{"compound": "Cd3 Hg1 S3 Te1", "space_group": "Cm, no. 8", "method": "hybrid DFT (HSE06)", "remark": "doubtful: it includes the strain energy of another functional's geometry", "energy of mixing from Cd3HgTe4 and Cd3HgS4 in the Cm structure [meV/atom]": 35.05}